Computed values

1. Mn$_{9}$Ti$_{2}$Hf (C2/m): DFT-r2SCAN Ti-projected spin moment magnitude from a calculation with spin-orbit coupling 0.53 Bohr magnetons
2. Zn$_{2}$PtMn (Fm$\bar{3}$m): DFT-r2SCAN Mn-projected spin moment magnitude from a calculation with spin-orbit coupling 3.91 Bohr magnetons, total spin magnetization with SOC 3.89 μB per formula unit
3. Ga$_{2}$Hf$_{2}$Sc (P4/mbm): DFT-r2SCAN Sc-projected spin moment magnitude from a calculation with spin-orbit coupling 0.24 Bohr magnetons, total spin magnetization with SOC 0.96 μB per formula unit
4. InUI6 (R-3): r2SCAN+U U-projected spin moment magnitude from a calculation with spin-orbit coupling 2.67 Bohr magnetons
5. IrCo (Pmma): DFT-r2SCAN Co-projected spin moment magnitude from a calculation with spin-orbit coupling 1.97 Bohr magnetons, Ir-projected spin moment magnitude from a calculation with spin-orbit coupling 0.37 Bohr magnetons
6. UNiKS$_{4}$ (P2$_{1}$/m): DFT-r2SCAN Ni-projected spin moment magnitude from a calculation with spin-orbit coupling 0.92 Bohr magnetons, U-projected spin moment magnitude from a calculation with spin-orbit coupling 1.43 Bohr magnetons
7. FeCoIrGa (F-43m): DFT-r2SCAN Fe-projected spin moment magnitude from a calculation with spin-orbit coupling 3.19 Bohr magnetons, Co-projected spin moment magnitude from a calculation with spin-orbit coupling 1.66 Bohr magnetons, Ir-projected spin moment magnitude from a calculation with spin-orbit coupling 0.40 Bohr magnetons, total spin magnetization with SOC 4.99 μB per formula unit
8. Pu$_{2}$NaRbBr$_{8}$ (P2/m): r2SCAN+rVV10 Pu-projected spin moment magnitude from a calculation with spin-orbit coupling 4.61 Bohr magnetons
9. Mo$_{2}$NiPbO$_{8}$ (P$\bar{3}$m1): r2SCAN+U Ni-projected spin moment magnitude from a calculation with spin-orbit coupling 1.72 Bohr magnetons, total spin magnetization with SOC 2.00 μB per formula unit
10. PtRuO4 (Cmmm): DFT-r2SCAN Ru-projected spin moment magnitude from a calculation with spin-orbit coupling 0.92 Bohr magnetons
11. K3HgMn2Cl9 (P-3m1): r2SCAN+U+rVV10 Mn-projected spin moment magnitude from a calculation with spin-orbit coupling 4.42 Bohr magnetons
12. NpCoSr$_{2}$O$_{6}$ (P2$_{1}$/c): r2SCAN+U Co-projected spin moment magnitude from a calculation with spin-orbit coupling 2.57 Bohr magnetons, Np-projected spin moment magnitude from a calculation with spin-orbit coupling 1.10 Bohr magnetons, total spin magnetization with SOC 3.95 μB per formula unit
13. PtIrTaTi (I$\bar{4}$m2): DFT-r2SCAN Ti-projected spin moment magnitude from a calculation with spin-orbit coupling 0.36 Bohr magnetons
14. CuPtFe$_{2}$ (I4/mmm): DFT-r2SCAN Fe-projected spin moment magnitude from a calculation with spin-orbit coupling 3.12 Bohr magnetons, Pt-projected spin moment magnitude from a calculation with spin-orbit coupling 0.39 Bohr magnetons, total spin magnetization with SOC 6.51 μB per formula unit
15. VCs$_{2}$At$_{5}$ (Fmm2): r2SCAN+rVV10 V-projected spin moment magnitude from a calculation with spin-orbit coupling 2.15 Bohr magnetons
16. Ba3Cr2NpO9 (P-3m1): r2SCAN+U Cr-projected spin moment magnitude from a calculation with spin-orbit coupling 2.39 Bohr magnetons, Np-projected spin moment magnitude from a calculation with spin-orbit coupling 0.88 Bohr magnetons